{"formula": "Sc10Ge3Te3", "sg": "P-62m", "case": "face: (0 0 1), rich: Ge", "xc": "r2SCAN+rVV10", "surface energy of the lowest termination of (001) at the Ge-rich limit [J/m²]": 0.55, "work function of the lowest termination of (001) at the Ge-rich limit [eV]": 3.46}